PET-OMat-S (machine-learned potential) run on intermetallic Co₅PtAl₆ (#65), neutral aluminum-on-cobalt antisite (site 3 of 3), vs. pure elements, 36 atoms/cell finished: ΔE_f = 1.45 eV
rVV10 run on indium gallium selenide InGaSe₂ (#187), neutral indium-on-selenium antisite (site 1 of 4), vs. pure elements, 48 atoms/cell finished: ΔE_f = 2.26 eV
r²SCAN+SOC run on C₂N₃Nb₄W (#187), neutral vacant tungsten site, vs. pure elements, 40 atoms/cell finished: ΔE_f = 3.31 eV
DFT (LDA) run on yttrium oxide Y₃O (#182), neutral oxygen self-interstitial, 24-atom cell, Y-rich growth conditions (remark: doubtful: it includes the strain energy of another functional's geometry) finished: ΔE_f = -0.13 eV
DFT-PBEsol run on lanthanum ruthenium silicide La₂RuSi (#160), neutral interstitial boron, vs. pure elements, 28 atoms/cell finished: ΔE_f = 0.39 eV
TM run on Ge₃PS₄Y₈ (#166), neutral germanium self-interstitial, vs. pure elements, 32 atoms/cell (remark: doubtful: it includes the strain energy of another functional's geometry) finished: ΔE_f = 1.74 eV
optB86b-vdW run on yttrium scandium aluminum nitride YSc₃Al₂N₆ (#12), neutral aluminum-on-scandium antisite (site 2 of 2), vs. pure elements, 36 atoms/cell (remark: doubtful: it includes the strain energy of another functional's geometry) finished: ΔE_f = 2.04 eV
hybrid DFT (HSE06) run on intermetallic Hf₆RuAl₂ (#189), neutral ruthenium-on-hafnium antisite (13-fold site), vs. pure elements, 27 atoms/cell (remark: doubtful: it includes the strain energy of another functional's geometry) finished: ΔE_f = 0.18 eV
MACE-MPA-0 (machine-learned potential) run on intermetallic Sc₄Rh₂CoPd (#166), neutral interstitial boron, vs. pure elements, 32 atoms/cell finished: ΔE_f = 0.88 eV
PET-MAD-S 1.6+D3(BJ) (machine-learned potential) run on GaIn₄P₃Sb₂ (#119), neutral vacant phosphorus site (next to 2 Ga and 2 In), vs. pure elements, 30 atoms/cell finished: ΔE_f = 2.71 eV
MACE-MPA-0+D3(BJ) (machine-learned potential) run on Ga2B3P5 (Imm2), neutral B vacancy (site 2 of 2), 30-atom cell, from the pure elements finished: ΔE_f = 1.90 eV
DFT (LDA) run on indium aluminum sulfide InAlS₂ (#140), neutral aluminum self-interstitial, vs. pure elements, 32 atoms/cell (remark: doubtful: it includes the strain energy of another functional's geometry) finished: ΔE_f = 1.68 eV